We ran DFT (LDA) on monoclinic S5 Te1 W3 [Cm] and found that its theoretical electronic band gap is 0.66 eV.

We ran DFT-PBE on a neutral Ca vacancy in trigonal Ag3 As1 Ca3 P2 [P3] (pure-element reservoirs, 27-atom supercell) (remark: doubtful: it includes the strain energy of another functional's geometry) and found that its E_form is 3.47 eV.

We ran MACE-MPA-0 (machine-learned potential) on a (110)-oriented surface of bcc Au (11.7-Å-thick slab) and found that its surface energy γ is 0.73 J m-2. As measured, Au (fcc, Fm-3m) has a mean surface energy of 1.4 J/m².

When a (11-20)-oriented surface of trigonal Cd1 S1 Se1 Zn1 [P3m1] (6.2-Å-thick slab) is calculated with PBE0@PBE, the EA is 3.39 eV.